Computed values

When the a-ZrO2/crystalline W3ZrN4 interface, with 2 interfacial O atoms per nm² is calculated with DFT-r2SCAN (remark: a learned potential made the glass), the work function of the parted electrode is 4.980 eV and the unrelaxed work of separation is 4.046 J/m².
We ran DFT-r2SCAN on the a-HfO2/crystalline Zr3AlC4 interface, with 4.5 interfacial O atoms per nm² (remark: a learned potential made the glass) and found that its work function of the parted electrode is 4.695 eV.
When the a-HfSiO4/crystalline Ta interface, with 2 interfacial O atoms per nm² is calculated with DFT-r2SCAN (remark: a learned potential made the glass), the work function of the parted electrode is 4.663 eV and the unrelaxed work of separation is 2.005 J/m².
We ran DFT-r2SCAN on crystalline HfTaC2 on amorphous ZrO2 with 7 O/nm² between them (remark: a learned potential made the glass) and found that its work function of the parted electrode is 5.226 eV.
We ran DFT-r2SCAN on crystalline Hf3TaN4 on amorphous Al2O3 with 2 O/nm² between them (remark: a learned potential made the glass) and found that its work function of the parted electrode is 4.809 eV and its unrelaxed work of separation is 3.951 J/m².
We ran DFT-r2SCAN on the a-HfSiO4/crystalline Ta3ScN4 interface, with 4.5 interfacial O atoms per nm² (remark: a learned potential made the glass) and found that its work function of the parted electrode is 4.939 eV.
We ran DFT-r2SCAN on the a-Al2O3/crystalline Ti3ZrN4 interface (remark: a learned potential made the glass) and found that its work function of the parted electrode is 2.520 eV and its unrelaxed work of separation is 1.245 J/m².
We ran DFT-r2SCAN on PbTl on amorphous Al2O3 (remark: a learned potential made the glass) and found that its work function of the parted electrode is 3.541 eV and its unrelaxed work of separation is 0.291 J/m².
When the a-ZrO2/largely disordered Cd3Pt interface is calculated with DFT-r2SCAN (remark: a learned potential made the glass), the work function of the parted electrode is 3.962 eV and the unrelaxed work of separation is 1.059 J/m².
We ran DFT-r2SCAN on the a-ZrO2/crystalline Ni3Pt interface, with 7 interfacial O atoms per nm² (remark: a learned potential made the glass) and found that its work function of the parted electrode is 6.133 eV and its unrelaxed work of separation is 2.303 J/m².
We ran DFT-r2SCAN on the a-HfSiO4/PtSr interface (remark: a learned potential made the glass) and found that its work function of the parted electrode is 2.473 eV and its unrelaxed work of separation is 1.699 J/m².
We ran DFT-r2SCAN on the a-ZrO2/largely disordered AgPb interface (remark: a learned potential made the glass) and found that its work function of the parted electrode is 3.920 eV and its unrelaxed work of separation is 0.329 J/m².
We ran DFT-r2SCAN on the a-HfO2/Mn3Si interface (remark: a learned potential made the glass) and found that its work function of the parted electrode is 4.280 eV and its unrelaxed work of separation is 1.929 J/m².
We ran DFT-r2SCAN on crystalline MoOs on amorphous HfO2 (remark: a learned potential made the glass) and found that its work function of the parted electrode is 4.640 eV and its unrelaxed work of separation is 2.647 J/m².
When the a-HfO2/Pt3Ru interface is calculated with DFT-r2SCAN (remark: a learned potential made the glass), the work function of the parted electrode is 5.139 eV and the unrelaxed work of separation is 1.626 J/m².
We ran DFT-r2SCAN on the a-Al2O3/crystalline Hf3TaC4 interface (remark: a learned potential made the glass) and found that its work function of the parted electrode is 3.447 eV and its unrelaxed work of separation is 1.427 J/m².
We ran DFT-r2SCAN on the a-HfO2/crystalline RuTa interface, with 4.5 interfacial O atoms per nm² (remark: a learned potential made the glass) and found that its work function of the parted electrode is 5.144 eV and its unrelaxed work of separation is 3.083 J/m².
We ran DFT-r2SCAN on the a-ZrO2/crystalline Y interface, with 7 interfacial O atoms per nm² (remark: a learned potential made the glass) and found that its work function of the parted electrode is 3.129 eV and its unrelaxed work of separation is 4.393 J/m².
When the a-Al2O3/Bi3Ti interface is calculated with DFT-r2SCAN (remark: a learned potential made the glass), the work function of the parted electrode is 4.138 eV and the unrelaxed work of separation is 0.223 J/m².
When the a-ZrO2/crystalline MoZrC2 interface, with 2 interfacial O atoms per nm² is calculated with DFT-r2SCAN (remark: a learned potential made the glass), the work function of the parted electrode is 4.694 eV and the unrelaxed work of separation is 3.866 J/m².
We ran DFT-r2SCAN on the a-HfO2/Ru3Ga interface (remark: a learned potential made the glass) and found that its work function of the parted electrode is 4.478 eV and its unrelaxed work of separation is 1.414 J/m².
When the a-HfO2/Nb interface is calculated with DFT-r2SCAN (remark: a learned potential made the glass), the work function of the parted electrode is 3.811 eV and the unrelaxed work of separation is 3.098 J/m².
When the a-ZrO2/crystalline Pt3Ir interface, with 7 interfacial O atoms per nm² is calculated with DFT-r2SCAN (remark: a learned potential made the glass), the work function of the parted electrode is 6.774 eV and the unrelaxed work of separation is 1.723 J/m².
When the a-HfO2/crystalline Nb3MoC4 interface is calculated with DFT-r2SCAN (remark: a learned potential made the glass), the work function of the parted electrode is 3.780 eV and the unrelaxed work of separation is 1.448 J/m².